At the PET-MAD-S 1.6 (machine-learned potential) level, AlB2-type yttrium diboride (P6/mmm) (-1.5% isotropic strain within the (10-10) plane) (remark: without LO-TO splitting) shows a highest-frequency Γ mode without LO–TO splitting of 627 cm-1. According to GGA-PBEsol, B2 CaCd (Pm-3m) (remark: without LO-TO splitting) has a highest-frequency Γ mode without LO–TO splitting of 151 cm-1. At the MACE-MPA-0 (machine-learned potential) level, B2 YRh (Pm-3m) (remark: without LO-TO splitting) shows a highest-frequency Γ mode without LO–TO splitting of 139 cm-1. According to GGA-PBEsol, antiperovskite CdCNi3 (Pm-3m) (remark: without LO-TO splitting) has a highest-frequency Γ mode without LO–TO splitting of 553 cm-1. According to LDA, cubic strontium fluoride (Fm-3m) (remark: without LO-TO splitting) has a highest-frequency Γ mode without LO–TO splitting of 306 cm-1. In the lab, it shows a highest zone-centre phonon of 383 cm⁻¹ (fluorite, 300 K). At the SevenNet-0 (machine-learned potential) level, CsCl-type ruthenium aluminide (remark: without LO-TO splitting) shows a highest-frequency Γ mode without LO–TO splitting of 196 cm-1. At the GGA-PBEsol level, Ag1 Ru2 Ti1 (I-4m2) (remark: without LO-TO splitting) shows a highest-frequency Γ mode without LO–TO splitting of 239 cm-1. At the PET-OMat-S (machine-learned potential) level, TaRuN (P4/nmm) (remark: without LO-TO splitting) shows a highest-frequency Γ mode without LO–TO splitting of 578 cm-1.